Simulation summary

AuAg6In2 (C2/m, no. 12) by GAM → heat of formation -0.08 eV/atom